First-principles data

O_i near the SiO2/Si0.5Ge0.5(001) interface, Si0.5Ge0.5 strained to Si (0.3 Å into the amorphous SiO2 from interface 1, bonded to 2 Si at charge 0, bonded to 2 Si at charge -2) was studied in TASK (remark: one site in one model; one charge is only metastable; its rebonding leaves an atom further out short of a bond; the same calculation in HSE06 missed its lab check), where its 0/-1 CTL relative to the Si0.5Ge0.5 VBM equals 3.33 eV and its 0/-2 CTL relative to the Si0.5Ge0.5 VBM equals 1.95 eV.